DFT results

vdW-DF-cx run on MoTiTe4 [P2/m], in the HfTiTe4 lattice finished: average DOS within approximately ±0.2 eV of the Fermi level = 0.772 states/eV per atom, spin polarization near EF = 18.92 %, largest local spin magnetic moment μ_spin = 1.252 μB
r2SCAN run on Np [P4/nmm], +3% isotropic strain within the (001) plane (remark: without LO-TO splitting) finished: top zone-centre optical mode = 127 cm^-1
RPA@r2SCAN run on WPtS3Se [Pm] finished: ΔEf = -0.39 eV atom⁻¹
LDA run on CuPbS3 [P2_1/m] (remark: doubtful: the cell's symmetry or starting geometry may have kept it from a lower structure) finished: average DOS within approximately ±0.2 eV of the Fermi level = 0.525 states/eV per atom